According to PBE, substitutional magnesium on the zinc site (Mg_Zn) in Mn2 Se4 Zn1 in I4₁/amd, no. 141 (1 in every 4 substituted) has a density of states within about 0.4 eV of the Fermi energy of 0.438 states/eV per atom, a spin polarisation in the vicinity of the Fermi level of 66.01 %, a total spin moment per cell of 31.79 Bohr magnetons and a largest local spin magnetic moment μ_spin of 3.801 Bohr magnetons. At the LDA level, Au1 In2 Sn2 in C2, no. 5 shows a density of states within about 0.4 eV of the Fermi energy of 0.413 states/eV per atom. According to r2SCAN+SOC, MgZnHf4N6I2 in I4/mmm (remark: doubtful) has a density of states within about 0.4 eV of the Fermi energy of 0.189 states/eV per atom. At the optB88-vdW level, ordered Hf₀.₅Zr₀.₅S₁.₅Te₀.₅ in P3m1, no. 156 shows a density of states within about 0.4 eV of the Fermi energy of 0.200 states/eV per atom. According to PBEsol, Al6 Pd1 Zn1 in Pmmm, no. 47 has a density of states within about 0.4 eV of the Fermi energy of 0.345 states/eV per atom. According to GFN1-xTB (tight binding), a neutral native gallium interstitial (Gaᵢ) in Ga1 Nb4 Se8 in F4̄3m, no. 216 (supercell of 26 atoms) has a density of states within about 0.4 eV of the Fermi energy of 0.854 states/eV per atom. According to PBE+D3(BJ), a neutral Mo-on-Zr antisite (site 2 of 2) in ZrMoS3Te in P3m1 (36-atom cell) has a density of states within about 0.4 eV of the Fermi energy of 0.298 states/eV per atom. According to PBEsol, Fe3PtPdNi in Pm has a density of states within about 0.4 eV of the Fermi energy of 0.740 states/eV per atom, a spin polarisation in the vicinity of the Fermi level of -39.49 % and a largest local spin magnetic moment μ_spin of 2.861 Bohr magnetons. At the LDA level, TiTe2 in C2/m shows a density of states within about 0.4 eV of the Fermi energy of 0.475 states/eV per atom. According to r²SCAN, cubic VO has a density of states within about 0.4 eV of the Fermi energy of 0.226 states/eV per atom and a largest local spin magnetic moment μ_spin of 2.431 Bohr magnetons. According to r²SCAN, Al9 Ba1 Fe1 Ni1 in P6̄m2, no. 187 has a density of states within about 0.4 eV of the Fermi energy of 0.232 states/eV per atom. According to PBEsol, substitutional tungsten on the tantalum site (W_Ta) in C2 Hf1 Ta1 in R3̄m, no. 166 (25% W-doped) has a density of states within about 0.4 eV of the Fermi energy of 0.282 states/eV per atom. According to r²SCAN, a neutral missing copper atom (v_Cu) (next to 4 Al, 2 Cu and 6 Ni) in Al2 Cu3 Ni3 in P4̄m2, no. 115 (supercell of 32 atoms) has a density of states within about 0.4 eV of the Fermi energy of 0.365 states/eV per atom. According to LAK, B1 YAs has a density of states within about 0.4 eV of the Fermi energy of 0.069 states/eV per atom. At the PBEsol level, substitutional arsenic on the silicon site (As_Si) (site 2 of 3) in ordered IrPtGe₀.₅Si₁.₅ in Pm, no. 6 (16.7% As-doped) shows a density of states within about 0.4 eV of the Fermi energy of 0.204 states/eV per atom. According to r²SCAN, substitutional lead on the germanium site (Pb_Ge) in Co3 Ge1 Pd1 Si3 in R3, no. 146 (1 in every 4 substituted) has a density of states within about 0.4 eV of the Fermi energy of 0.366 states/eV per atom. At the GFN1-xTB (tight binding) level, substitutional aluminum on the germanium site (Al_Ge) (next to 1 Ge and 3 Si) in ordered Ge₁.₅Si₁.₅C in P3m1, no. 156 (1 in every 12 substituted) shows a density of states within about 0.4 eV of the Fermi energy of 0.249 states/eV per atom. According to PBEsol, a neutral missing aluminum atom (v_Al) (site 3 of 5) in ordered W₀.₅Mo₀.₅Al₅ in P312, no. 149 (supercell of 36 atoms) has a density of states within about 0.4 eV of the Fermi energy of 0.284 states/eV per atom. At the PBE level, a neutral carbon interstitial defect (Cᵢ) in Mo1 N2 Ta1 in P3̄m1, no. 164 (supercell of 32 atoms) shows a density of states within about 0.4 eV of the Fermi energy of 0.409 states/eV per atom. According to rev-vdW-DF2, substitutional antimony on the selenium site (Sb_Se) (next to 2 Ge and 1 Sn) in ordered Sn₀.₅Ge₀.₅Se₂ in P2/m, no. 10 (1 in every 16 substituted) has a density of states within about 0.4 eV of the Fermi energy of 0.332 states/eV per atom. According to PBEsol, Ti3HfCN3 in P4/mmm has a density of states within about 0.4 eV of the Fermi energy of 0.389 states/eV per atom. At the PBE level, WSiGe in Cmmm shows a density of states within about 0.4 eV of the Fermi energy of 0.194 states/eV per atom. At the PBEsol+D3(BJ) level, a neutral P vacancy in pyrite-type SiP2 in Pa-3 (24-atom cell) shows a density of states within about 0.4 eV of the Fermi energy of 0.199 states/eV per atom. At the r²SCAN level, substitutional zirconium on the lanthanum site (Zr_La) in B6 La1 in Pm3̄m, no. 221 (1 in every 4 substituted) shows a density of states within about 0.4 eV of the Fermi energy of 0.131 states/eV per atom.